Calculated properties

When a top Y atom (originally bonded to 8 F) carrying 2 CH3 (the surface has 2 F fewer) on YF<sub>3</sub> surface with (010) orientation (1.66 nm² cell) is calculated with r²SCAN+rVV10, the Bader charge q of the yttrium atom is 2.33 e, the total ligand charge by Bader partitioning is -1.35 e, the outward displacement Δz of the yttrium atom is 0.01 Å, the shortest yttrium–surface bond length is 2.25 Å and the no. of Y-surface bonds left is 6.